Crystal, Symmetry, Functional, PDOS(E_F) of lanthanum 5d orbitals per eV per atom of La, PDOS(E_F) of lanthanum 4f orbitals per eV per atom of La, PDOS(E_F) of nickel 3d orbitals per eV per atom of Ni, PDOS(E_F) of copper 3d orbitals per eV per atom of Cu
LaNi2Cu9, I41/amd, r²SCAN, 0.87, 0.060, 0.67, 0.13